Am2O2Br in #12 by r2SCAN -> bulk elastic modulus 57 GPa
La2Pd6Ga in #166 by r2SCAN -> bulk elastic modulus 117 GPa
BaPt4CuSn2 in R-3m by r2SCAN -> bulk elastic modulus 98 GPa
PbCoOsO6 in P312 by r2SCAN+U -> bulk elastic modulus 100 GPa